Q: What does MACE-MPA-0 (machine-learned potential) give for zinc-blende GaAs (No. 216) (-3% [001] uniaxial strain)?
A: The lowest optical-branch frequency at the BZ center (negative for an imaginary mode) is 247.5 cm-1.

Task: estimate the MACE-MPA-0 (machine-learned potential) result for cubic CsHgCl₃ (No. 221) (-0.75% [110] uniaxial strain).
Answer: energy difference ΔE with respect to the unstrained lattice 0.165 meV per atom and uniaxial normal stress (compression negative) -0.224 GPa

Task: estimate the SevenNet-l3i5 (machine-learned potential) result for HfTaCSi (No. 160).
Answer: elastic stiffness constant C44 99.47 GPa, Hill-averaged Poisson ratio 0.302, polycrystalline longitudinal elastic wave velocity vl 4.970 km s⁻¹, isotropic aggregate VS 2.647 km s⁻¹ and Debye temperature from elastic constants 358.6 K

Q: What does PBE give for PdNiSi2 (P21/m) (+2% biaxial strain in the (001) plane, other dimensions held)?
A: The mean NN distance is 2.373 Å, the shortest Pd nearest-neighbour distance is 2.473 Å and the longest Pd–X distance (X = first-shell neighbor) is 2.909 Å.